Simulation summary

PBE+D3 gives In3GaSe2S2 (Pm) (remark: doubtful: it includes the strain energy of another functional's geometry) a mixing energy relative to In3GaSe4 and In3GaS4 in the Pm structure of 6.273 meV/atom.